{"compound": "CuBS2", "space_group": "I-42d", "method": "a learned potential, quasi-harmonic to first order, on a structure that the potential relaxed and DFT didn't", "MLIP-predicted c-axis CTE at room temperature [×10⁻⁶ K⁻¹]": -1.9}
{"compound": "LiEr4Ge4", "space_group": "Pnma", "method": "a learned potential, quasi-harmonic to first order, on a structure that the potential relaxed and DFT didn't", "MLIP-predicted c-axis CTE at room temperature [×10⁻⁶ K⁻¹]": 9.3}